First-principles data

r²SCAN ΔSCF predicts that an In atom (neighbours O at 2.04, 2.04, 2.12 and 2.15 Å; nearest metal Ga at 2.94 Å; 2.48 Å from the defect) at an O vacancy (charge +2; the missing O was bonded to 2 In and 2 Zn; nearest metals Zn at 2.0 Å, In at 2.2 Å, In at 2.5 Å, Zn at 2.6 Å and Ga at 3.1 Å) in non-crystalline InGaZnO4 (remark: not checked against measurements; a learned potential made the glass; includes a lasting rearrangement of the glass; without the cell's charged background, about 0.2 eV higher per unit of positive charge) has an In 3d XPS binding energy shift vs. the mean over In atoms in the defect-free film of 0.84 eV.